## ScMnCo₂C [No. 10], Ga_Co, 1 in 12
PBEsol results
substitution energy E_sub: 1.43 eV

## paratellurite (TeO₂), Ir_Te, 1 in 8
RS-DDH results
total magnetization of the cell: 1 Bohr magnetons
maximum local spin moment: 0.582 Bohr magnetons

## δ-Pd₂Al₃
r2SCAN+rVV10 results
mean atomic volume: 15.8 Å3/atom

## BaMgTe₂O₇ [No. 40], Na_Ba, 1 in 4
HSE06 results
remark: doubtful: it includes the strain energy of another functional's geometry
substitution energy E_sub: 6.34 eV

## CuInTe2 [Pmn21], (100) surface, 8.8 Å film
r2SCAN results
ionization potential: 4.79 eV

## Ta₄SnC₂P (11-20) [No. 187], 6.5 Å film
PBEsol results
electronic density of states near the Fermi level (within about 0.2 eV): 0.479 states/eV per atom

## WMoS₄, neutral S_W in a sheet, 24-atom cell, from the pure elements
r2SCAN results
E_form: 6.32 eV

## Cu2TeSe3 [Cc], (010) surface, 17.1 Å film
WC results
conduction band minimum below the vacuum level: 4.59 eV

## CsH₂I [No. 59]
OFR2 results
onset of the high-absorption region (α ≥ 10/μm): 4.831 eV
reflectance R at λ = 589 nm: 7.808 %
optical constant n at 589 nm: 1.776
extinction coefficient k at 589 nm: 0.000
optical constant n at 193 nm: 1.972
extinction coefficient k at 193 nm: 0.924

## Mg₃MnSn₂Br₁₈ [No. 2]
PBEsol results
remark: doubtful: it relaxed to a cell whose proportions differ from the given one's by over 8%
ΔEf: -1.03 eV atom⁻¹

## Ba₂GeO₄ [No. 139], Na_Ba, 1 in 10
HSE06 results
computed largest gap near EF: 4.012 eV
computed gap between the highest occupied and lowest unoccupied levels: 0.000 eV
total magnetization of the cell: 1 Bohr magnetons
maximum local spin moment: 0.105 Bohr magnetons

## Ru2PtCuAl2 [Cmmm]
r2SCAN+SOC results
electronic density of states near the Fermi level (within about 0.4 eV): 0.751 states/eV per atom

## La₂Cu₂Ga [No. 12], neutral Ga_Cu, 35-atom cell, from the pure elements
WC results
remark: doubtful: it includes the strain energy of another functional's geometry
E_form: -0.73 eV

## Cd6HgTe7 [P1], neutral H interstitial, 28-atom cell, from the pure elements
TM results
remark: doubtful: it includes the strain energy of another functional's geometry
E_form: 1.55 eV

## BaRa₂Al₃Si₃H₃ [No. 146]
HSE06 results
computed electronic band gap: 1.27 eV

## HfPtNiZn (100) [No. 119], 7.9 Å film
HSE06 results
computed electronic band gap: 0.00 eV

## CdHgSSe [No. 156], Al_Hg (next to 1 S and 3 Se), 12.5% Al
r2SCAN results
unit-cell edge length a: 4.254 Å
c: 13.92 Å
average bond length at the dopant site (4 nearest neighbors): 2.398 Å
relative change in volume per atom: -0.581 %

## HgVO₃ [No. 2]
TASK results
remark: doubtful
hole eff. mass (directional harmonic avg.): 0.980 m0

## Gd2S3-type Y₂O₃ (001) [No. 62], 19.2 Å film
EV93 results
ionization potential: 3.72 eV

## RbSO₂H [No. 12], F_O (site 2 of 3), 1 in 16
r2SCAN results
substitution energy E_sub: 0.70 eV

## TiMnGaC (10-10) [No. 186], 5.1 Å film
PBEsol results
magnetic moment: 0.35 Bohr magnetons per atom

## Cd₄Se₃Te [No. 156], neutral Cdᵢ, 48-atom cell, from the pure elements
r2SCAN+D3(BJ)-ATM results
remark: doubtful: it includes the strain energy of another functional's geometry
E_form: 1.59 eV

## Ca₄SnTe₅ [No. 139]
HSE06 results
optical constant n at 193 nm: 1.663
extinction coefficient k at 193 nm: 1.982

## Lu₁₂AsPS₈ [No. 38]
SOGGA results
remark: doubtful: it includes the strain energy of another functional's geometry
enthalpy of mixing ΔH_mix from the Cmcm end members Lu₆AsS₄ and Lu₆PS₄: 0.284 meV atom⁻¹

## Hf₃Te₂ [No. 139], K_Hf (13-fold site), 1 in 15
r2SCAN+rVV10 results
electronic density of states near the Fermi level (within about 0.4 eV): 0.469 states/eV per atom

## HfTiSi4 [Pmma]
N12 results
remark: doubtful: it includes the strain energy of another functional's geometry
ΔEf: -0.84 eV atom⁻¹

## MnPdTe₂ [No. 160], P_Te (next to 3 Mn and 1 Pd), 1 in 14
r2SCAN+rVV10 results
unit-cell edge length a: 4.104 Å
c: 20.85 Å
average bond length at the dopant site (4 nearest neighbors): 2.358 Å
relative change in volume per atom: -1.115 %

## InGa₃Al₃P₇ [No. 160], neutral Va_P (site 3 of 7), 42-atom cell
PBEsol results
remark: doubtful: it relaxed to a cell whose proportions differ from the given one's by over 8%
total magnetization of the cell: 0.624 Bohr magnetons
maximum local spin moment: 0.052 Bohr magnetons

## In₃PSb₂ (010) [No. 8], 6.7 Å film
PBEsol results
ionization potential: 4.66 eV

## LaPt₂ZnSi (100) [No. 129], 4.2 Å film
vdW-DF2 results
electron work function: 3.92 eV

## rhombohedral GeTe, vanadium-for-Ge substitution, 1 in 16
MACE-MPA-0 (machine-learned potential) results
substitution energy E_sub: 0.51 eV

## TaNbSn₄ [No. 140], As_Sn, 1 in 16
r2SCAN+SOC results
electronic density of states near the Fermi level (within about 0.4 eV): 0.509 states/eV per atom